DFT results

We ran r²SCAN on As1 Ba1 Pt2 (I$\bar{4}$2d) (under an applied pressure of 0.5 GPa) and found that its cell volume per atom is 27.5 Å³/atom.
When Cu6 Pd1 Zn1 (P4/mmm) is calculated with r²SCAN, the cell volume per atom is 12.2 Å³/atom.
When La3 O1 Sn1 (Pm$\bar{3}$m) (under biaxial strain of -1.6% in the (001) plane) is calculated with SevenNet-0 (machine-learned potential), the cell volume per atom is 25.7 Å³/atom.
We ran MACE-MPA-0 (machine-learned potential) on Al1 Ru6 Ta2 Zn3 (I4mm) and found that its cell volume per atom is 14.6 Å³/atom.
We ran r²SCAN on Mn1 V2 (I4$_1$/amd) (remark: doubtful) and found that its cell volume per atom is 13.8 Å³/atom.
We ran HISS+SOC on Cu1 Ga1 Hg2 S1 Se3 (Cm) and found that its cell volume per atom is 24.2 Å³/atom.
We ran r²SCAN on Dy1 Ru1 Si3 (I4mm) and found that its cell volume per atom is 16.9 Å³/atom.
We ran HSE on AuAg4In3 (P-6m2) and found that its cell volume per atom is 20.8 Å³/atom.